Simulation summary

Compound & Space group & Method & Result \\
\hline
cubic SrRuO3 & Pm-3m & DFT (r2SCAN) & Ru 4d electron count per atom (filled states) 5.9; occupied Ru 4d band centre relative to E$_{F}$ -4.35 eV; O 2p electron count per atom (filled states) 5.0; occupied O 2p band centre relative to E$_{F}$ -4.60 eV \\
LaCu$_{2}$Zn$_{4}$ & I4/mmm & DFT (r2SCAN) & La 5d electron count per atom (filled states) 3.3; occupied La 5d band centre relative to E$_{F}$ -2.77 eV; La 4f electron count per atom (filled states) 0.2; occupied La 4f band centre relative to E$_{F}$ -1.69 eV; Cu 3d electron count per atom (filled states) 9.8; occupied Cu 3d band centre relative to E$_{F}$ -3.00 eV \\
IrSbSe & Pca2$_{1}$ & DFT (r2SCAN) & Se 4p electron count per atom (filled states) 4.4; Se 4p-band center vs. VBM (occupied states) -3.68 eV \\
C$_{8}$H$_{4}$ClNO$_{2}$Te & P2$_{1}$/c & r²SCAN+rVV10 & C 2p electron count per atom (filled states) 2.7; C 2p-band center vs. VBM (occupied states) -5.56 eV; H 1s electron count per atom (filled states) 0.7; H 1s-band center vs. VBM (occupied states) -6.81 eV; O 2p electron count per atom (filled states) 4.2; O 2p-band center vs. VBM (occupied states) -5.73 eV \\
Sr3CuNb2O9 & C2/m & r²SCAN+U & Cu 3d electron count per atom (filled states) 9.1; Cu 3d-band center vs. VBM (occupied states) -3.19 eV; Nb 4d electron count per atom (filled states) 2.6; Nb 4d-band center vs. VBM (occupied states) -3.97 eV; O 2p electron count per atom (filled states) 5.1; O 2p-band center vs. VBM (occupied states) -2.46 eV \\
RbEu$_{2}$F$_{8}$ & C2/m & DFT (r2SCAN) & Rb 4p electron count per atom (filled states) 6.0; occupied Rb 4p band centre relative to E$_{F}$ -6.55 eV; Eu 5d electron count per atom (filled states) 1.0; occupied Eu 5d band centre relative to E$_{F}$ -2.64 eV; Eu 4f electron count per atom (filled states) 5.9; occupied Eu 4f band centre relative to E$_{F}$ -1.27 eV \\
La$_{2}$Ir$_{3}$Sb$_{4}$ & Pnma & DFT (r2SCAN) & Sb 5s electron count per atom (filled states) 1.5; occupied Sb 5s band centre relative to E$_{F}$ -10.03 eV; Sb 5p electron count per atom (filled states) 3.3; occupied Sb 5p band centre relative to E$_{F}$ -3.72 eV \\
Y$_{7}$Rh$_{6}$Sn$_{23}$ & P$\bar{3}$m1 & DFT (r2SCAN) & Sn 5p electron count per atom (filled states) 2.6; occupied Sn 5p band centre relative to E$_{F}$ -3.21 eV \\
cinnabar (HgS) & P3$_{2}$21 & r²SCAN+rVV10 & Hg 5d electron count per atom (filled states) 9.9; Hg 5d-band center vs. VBM (occupied states) -6.37 eV; S 3p electron count per atom (filled states) 5.0; S 3p-band center vs. VBM (occupied states) -2.39 eV \\
ordered Ge$_{0.125}$Si$_{0.875}$ & P$\bar{4}$3m & DFT (r2SCAN) & Ge 4s electron count per atom (filled states) 1.3; Ge 4s-band center vs. VBM (occupied states) -9.35 eV; Ge 4p electron count per atom (filled states) 2.8; Ge 4p-band center vs. VBM (occupied states) -3.54 eV; Si 3p electron count per atom (filled states) 2.8; Si 3p-band center vs. VBM (occupied states) -3.70 eV \\
CaYAuIn & P4mm & DFT (r2SCAN) & In 5p electron count per atom (filled states) 2.6; occupied In 5p band centre relative to E$_{F}$ -1.71 eV \\
YbAgGa2 & Pnma & DFT (r2SCAN) & Yb 5d electron count per atom (filled states) 2.0; occupied Yb 5d band centre relative to E$_{F}$ -3.40 eV; Yb 4f electron count per atom (filled states) 13.7; occupied Yb 4f band centre relative to E$_{F}$ -0.30 eV; Ag 4d electron count per atom (filled states) 9.7; occupied Ag 4d band centre relative to E$_{F}$ -5.19 eV \\